Simulation summary

crystal, case, functional, remark, ⁷¹Ga quadrupolar coupling constant C_Q [MHz], EFG tensor asymmetry
amorphous InGaZnO4, "Ga atom (bonded to 6 O at 1.90 to 2.15 Å), defect-free, quenched sample 4", r²SCAN, such values missed their lab check; a learned potential made the glass, -6.5, 0.17